A substitutional Fe impurity at the Cr site in tetragonal dichromium boride (site fraction 1/16) was studied in r²SCAN+rVV10, where its electronic density of states near the Fermi level (within about 0.4 eV) equals 0.746 states/eV per atom. Within r2SCAN, Li substituting for Al in L12 TiAl3 in Pm-3m (1 in 24) is found to have an electronic density of states near the Fermi level (within about 0.4 eV) of 0.485 states/eV per atom. Within PBEsol, Fe13Ge3 in Pm-3m, #221 is found to have an electronic density of states near the Fermi level (within about 0.4 eV) of 0.974 states/eV per atom, a spin polarization around the Fermi energy of -1.05 % and a largest atomic spin magnetic moment of 2.477 Bohr magnetons. Within r2SCAN, FeNi2O4 in Fd-3m, #227 (remark: doubtful: two programs disagree under PBEsol) is found to have an electronic density of states near the Fermi level (within about 0.4 eV) of 0.460 states/eV per atom. Within HSE06, a substitutional Ru impurity at the Fe site in V2MoFe in Fm-3m, #225 (site fraction 1/8) is found to have an electronic density of states near the Fermi level (within about 0.4 eV) of 0.269 states/eV per atom. Within AM05, Mg6Ag5Sn in C2/m, #12 is found to have an electronic density of states near the Fermi level (within about 0.4 eV) of 0.289 states/eV per atom. Within PBEsol, a substitutional S impurity at the O site (4-fold site) in lead dioxide in Pnma, #62 (12.5% S-doped) (remark: doubtful: the average over energy may be far from the value at the Fermi level itself, and can even change the other way) is found to have an electronic density of states near the Fermi level (within about 0.4 eV) of 0.160 states/eV per atom. A neutral vacancy on the Ir sublattice (site 3 of 4) in Ti2Ir9Ni in P4/mmm, #123 (periodic cell with 48 atoms) was studied in PBEsol, where its electronic density of states near the Fermi level (within about 0.4 eV) equals 0.965 states/eV per atom.